Calculated properties

4H-SiC (P63mc), Co on C's site, 4H polytype, quasi-cubic (k) C site, charge -1, Co relaxed off the site, like an interstitial beside a vacancy, no free-carrier scattering, averaged over directions; HSE06 (partly with r2SCAN force constants) + T-matrix and Boltzmann transport (remark: the same calculation in r2SCAN missed its lab check on dopants that give free carriers; the defect's scattering is probably a little low; from a small supercell, whose images affect the defect strongly); defect concentration for a 10% reduction in lattice thermal conductivity at 300 K 1.7e+18 per cm³; defect concentration for a 50% reduction in lattice thermal conductivity at 300 K 3.1e+19 per cm³
corundum (alumina), magnesium incorporated on the aluminum sublattice, charge state -1, free-carrier scattering neglected, directionally averaged; HSE06 (partly with r2SCAN force constants) + T-matrix and Boltzmann transport (remark: the same calculation in r2SCAN missed its lab check on dopants that give free carriers; the defect's scattering is probably a little low); defect concentration for a 10% reduction in lattice thermal conductivity at 300 K 3.4e+20 per cm³
diamond (carbon), substitutional manganese dopant, charge state -1, free-carrier scattering neglected; HSE06 (partly with r2SCAN force constants) + T-matrix and Boltzmann transport (remark: the same calculation in r2SCAN missed its lab check on dopants that give free carriers; from a small supercell, whose images affect the defect strongly); defect concentration for a 10% reduction in lattice thermal conductivity at 300 K 1.3e+18 per cm³; defect concentration for a 50% reduction in lattice thermal conductivity at 300 K 2.1e+19 per cm³
ZB gallium arsenide, iron interstitial defect, neutral defect with 2 unpaired electrons; HSE06 (partly with r2SCAN force constants) + T-matrix and Boltzmann transport (remark: the same calculation in r2SCAN missed its lab check; leaves out scattering by the defect's spin or reorientation); defect concentration for a 10% reduction in lattice thermal conductivity at 300 K 1.9e+19 per cm³; defect concentration for a 50% reduction in lattice thermal conductivity at 300 K 2.8e+20 per cm³